First-principles data

With r²SCAN, we obtain for a C atom occupying a N lattice site neighboring a C atom occupying a N lattice site in wurtzite gallium nitride an E(d = 4.5 Å) − E(nearest pair) for q = -2 (lowest found) of -0.19 eV. Calculations on an In atom occupying a Hf lattice site neighboring an Y atom occupying a Hf lattice site in monoclinic hafnia with r²SCAN yield an E(d = 4.54 Å) − E(nearest pair) for q = -2 (lowest found) of -0.04 eV.